First-principles data

MnFeNiGa in F$\bar{4}$3m, #216
functional: r2SCAN meta-GGA
enthalpy of formation: -0.16 eV per atom

LiGaSi in P63/mmc
functional: DFT-LDA
remark: doubtful: it includes the strain energy of another functional's geometry
enthalpy of formation: -0.08 eV per atom